First-principles data

When the hafnium zirconium molybdenum carbide Hf2Zr2MoC5 (space group R3m, rhombohedral) is calculated with rev-vdW-DF2, the N(E) within ~0.4 eV of EF is 0.242 states/eV per atom.
We ran r2SCAN meta-GGA on a (110)-oriented surface of ruthenium palladium silicide Ru4PdSi5 (space group P4/mmm, tetragonal) (thickness t = 4.1 Å) (remark: doubtful) and found that its N(E) within ~0.2 eV of EF is 0.507 states/eV per atom.
When a neutral Y vacancy in a sheet of YI3 (32-atom cell) is calculated with r2SCAN meta-GGA, the highest spin moment of any atom is 0.148 μ_B.
When a (100)-oriented surface of Sc2Ru3Al intermetallic (space group Cmmm, orthorhombic) (thickness t = 4.3 Å) is calculated with r2SCAN+SOC, the calculated Eg is 0.00 eV.
When Se_O (site 2 of 3) in mercury zinc oxide HgZn3O4 (space group Pmn2_1, orthorhombic) (substituted fraction x = 1/16) is calculated with DFT-LDA (remark: doubtful: it includes the strain energy of another functional's geometry), the energy of substitution is 2.33 eV.
We ran optPBE-vdW on the cobalt silicide Co8Si (space group I4/mmm, tetragonal) and found that its N(E) within ~0.2 eV of EF is 1.090 states/eV per atom, its spin polarization ratio near the Fermi energy is -60.31 % and its highest spin moment of any atom is 1.430 μ_B.
When the (010) surface of NbVC (space group C2/m) (6.0 Å film) is calculated with HISS, the work function φ is 3.22 eV.
When Bi substituting for Mg (site 2 of 2) in Mg2Zn3SSe4 (space group R3m) (1 in 8) is calculated with rev-vdW-DF2 (remark: doubtful: it includes the strain energy of another functional's geometry), the energy of substitution is 3.87 eV.
We ran HSE06+D3(BJ) on neutral Va_Ga (site 2 of 7) in Ga7InTeSe7 (space group P3m1, trigonal) (calculated in a cell of 48 atoms) (remark: doubtful: a missing or small moment may come from starting with too little spin, or none) and found that its total magnetization of the cell is 0.000 μ_B and its highest spin moment of any atom is 0.000 μ_B.
We ran r2SCAN+D3(BJ) on Ca5PdAg4 intermetallic (space group P4/mmm, tetragonal) and found that its N(E) within ~0.2 eV of EF is 0.615 states/eV per atom.
We ran BLYP on the magnesium hafnium antimonide MgHfSb (space group Fmmm, orthorhombic) and found that its N(E) within ~0.4 eV of EF is 0.435 states/eV per atom.
When ZrRh3Zn2 intermetallic (space group P-3m1, trigonal) is calculated with DFT-LDA, the N(E) within ~0.4 eV of EF is 0.376 states/eV per atom.
When CaSrSe2S2 (space group Pnc2, orthorhombic) is calculated with mBEEF, the calculated Eg is 1.57 eV.
We ran DFT (PBEsol) on neutral Sn_Se (next to 2 Hf and 1 Sn) in a sheet of Sn2HfS3Se3 (calculated in a cell of 27 atoms) (remark: doubtful) and found that its ionisation energy is 5.42 eV.
When NbNiAl2 intermetallic (space group I-4m2, tetragonal) is calculated with DFT (PBEsol), the bulk modulus K is 152 GPa.
We ran DFT-LDA on a neutral H interstitial in BaRhO6I (space group P312) (27-atom cell) (remark: doubtful) and found that its calculated largest gap near EF is 1.019 eV.